Measurements on AlP (F-43m) find a bulk modulus of 95 GPa. cubic AlP was studied in AFQMC, where its B0 equals 94 GPa.
Within LDA+SOC, Cl4 Pb1 [C2/c, monoclinic] (P = 3 GPa) is found to have a lowest q = 0 optical phonon frequency ν_opt (minus sign if imaginary) of 39.22 cm^-1.